Br2HK (space group R-3m, No. 166), ε_[1-100] = -1.2%, uniaxial
functional: HSE06+BSE
ground-state direct-exciton binding energy: 1.261 eV
excitation energy of the lowest-lying bright excitonic state: 4.368 eV
index of refraction n at a wavelength of 589 nm accounting for electron-hole attraction: 1.796

PtPd2 intermetallic (space group P-3m1, No. 164), (0001) biaxial strain, ε = +2%
functional: SevenNet-0 (machine-learned potential)
lowest ω_opt(Γ) (< 0 if imaginary): 63.90 cm⁻¹